First-principles data

Crystal	Case	Functional	Remark	Result
the gas-phase protolysis Rh(MeCp)(chd) + PH3 → Rh(PH2)(chd) + MeCpH	MeCpH: 1-methylcyclopentadiene, chd: 1,3-cyclohexadiene	r²SCAN-D4//ωB97X-D3(BJ)	the same calculation in ωB97M-V missed its lab check on transition metals' reaction enthalpies	reaction enthalpy at 298 K 161.8 kJ/mol
protonolysis reaction TiBr2I2(g) + HI(g) → TiBrI3(g) + HBr(g)	-	ωB97M-V//ωB97X-D3(BJ)	this method missed its lab check on transition metals' reaction enthalpies	reaction enthalpy at 298 K 13.1 kJ/mol; Gibbs energy of reaction at 100 °C and 1 bar 15.3 kJ/mol; Gibbs energy of reaction at 200 °C and 1 bar 16.0 kJ/mol; Gibbs energy of reaction at 300 °C and 1 bar 16.7 kJ/mol; Gibbs energy of reaction at 400 °C and 1 bar 17.5 kJ/mol